Simulation summary

We ran HSEsol on HoAgTe$_{2}$ (space group P$\bar{4}$2$_{1}$m, No. 113) and found that its ε$_{∞}$ is 9.56, its lowest zone-center optical phonon frequency is 43 cm⁻¹ and its highest optical phonon frequency for q → 0 including the nonanalytic term is 172 cm⁻¹.

We ran DFT-r2SCAN on ThMgCd$_{4}$ (space group P6/mmm, No. 191) and found that its electrical resistivity due to phonon scattering at 300 K in the direction of highest conductivity, calculated with r²SCAN is 17.68 μΩ-cm.